{"formula": "V_O defect in the vicinity of the interface between Al2O3 and the Ga-terminated (001) surface of GaAs", "case": "0.1 Å into the amorphous Al2O3 from interface 1, the upper cation-terminated (001) face of GaAs against Al2O3", "xc": "TASK", "remark": "one site in one model; includes a wider rearrangement of the stack; a lower structure may be missing; the same calculation in HSE06 missed its lab check", "(+2/0) charge transition level above the VBM of GaAs [eV]": 0.99}
{"formula": "near-interfacial oxygen vacancy in the HfO2/GaAs(110) system", "case": "4.2 Å into the amorphous HfO2 from interface 1, the upper (110) face of GaAs against HfO2, at a site bonded to 4 Hf", "xc": "HISS", "remark": "one site in one model; one charge is only metastable; the defect moves or rebonds away from this site; not converged with the cell's size; a lower structure may be missing; the same calculation in HSE06 missed its lab check", "(+2/+1) charge transition level above the VBM of GaAs [eV]": 2.95}
{"formula": "As-vacancy defect near the interface of pseudomorphically strained Al0.25Ga0.75As on GaAs(001)", "case": "3.5 Å into the GaAs from interface 1, at a site bonded to 4 Ga", "xc": "TASK", "remark": "one site in one model; one charge is only metastable; the same calculation in HSE06 missed its lab check", "(+3/+2) charge transition level above the VBM of GaAs [eV]": -0.06, "(+3/+1) charge transition level above the VBM of GaAs [eV]": -0.22, "(+2/+1) charge transition level above the VBM of GaAs [eV]": -0.39}
{"formula": "near-interface P vacancy in a pseudomorphic In0.5Ga0.5P/GaAs(001) heterostructure", "case": "6.3 Å into the In0.5Ga0.5P from interface 1, at a site bonded to 2 Ga + 2 In", "xc": "DFT-r2SCAN", "remark": "one site in one model; one charge is only metastable; includes a wider rearrangement of the stack; the same calculation in HSE06 missed its lab check", "(-1/-3) charge transition level above the VBM of GaAs [eV]": 1.05, "(-2/-3) charge transition level above the VBM of GaAs [eV]": 1.07}